First-principles data

At the HSE06 (relaxed in HSE06) level, substitutional F at the O site in a-InGaZnO with In:Ga:Zn = 3:2:1 (Fermi level at the CB minimum, reservoirs ½F2 and ½O2) (remark: a learned potential made the glass; not checked against measurements; some of its traps are shallow in r2SCAN, and may ionise in a larger cell) shows a standard deviation of the defect formation energy across sites (q = -1) of 0.58 eV.

According to HSE, interstitial Cl in a non-crystalline In-Ga-Zn mixed oxide (In:Ga:Zn = 3:1:1 by moles of metal) (E_F at the CBM, referenced to ½Cl2) (remark: a learned potential made the glass; not checked against measurements) has a standard deviation of the defect formation energy across sites (q = -1) of 0.35 eV.

According to HISS, interstitial Cl in amorphous InGaZnO4 of low density (4.75 g/cm³) (Fermi level at the conduction band minimum, against ½Cl2) (remark: a learned potential made the glass; not checked against measurements) has a standard deviation of the defect formation energy across sites (q = -1) of 0.42 eV.

According to HSE, Cl on O's site in amorphous In2O3 (Fermi level at the conduction band minimum, against ½Cl2 and ½O2) (remark: a learned potential made the glass; not checked against measurements; some sites trap no further electrons) has a standard deviation of the defect formation energy across sites (q = +1) of 0.51 eV.

At the DD-PBE0 level, interstitial Cl in amorphous In-Ga-Zn oxide (In:Ga:Zn = 1:3:2) (Fermi level at the conduction band minimum, against ½Cl2) (remark: a learned potential made the glass; not checked against measurements) shows a standard deviation of the defect formation energy across sites (q = -1) of 0.37 eV.

At the HSE06 (relaxed in HSE06) level, an O vacancy binding two H atoms in amorphous In-Ga-Zn-O (In:Ga:Zn = 4:1:1) (Fermi level at the CB minimum, reservoirs ½O2 and ½H2) (remark: a learned potential made the glass; not checked against measurements) shows a standard deviation of the defect formation energy across sites (q = +2) of 0.35 eV and a standard deviation of the defect formation energy across sites (q = 0) of 0.41 eV.

According to r²SCAN, Cl_i in amorphous Ga2O3 (E_F at the CBM, referenced to ½Cl2) (remark: a learned potential made the glass; not checked against measurements) has a standard deviation of the defect formation energy across sites (q = -1) of 0.32 eV.

At the HSE06 (relaxed in HSE06) level, oxygen vacancy in 1:1:2 amorphous In-Ga-Zn oxide (In:Ga:Zn cation ratio) (E_F at the CBM, referenced to ½O2) (remark: a learned potential made the glass; not checked against measurements; some of its traps are shallow in r2SCAN, and may ionise in a larger cell) shows a standard deviation of the defect formation energy across sites (q = 0) of 0.41 eV.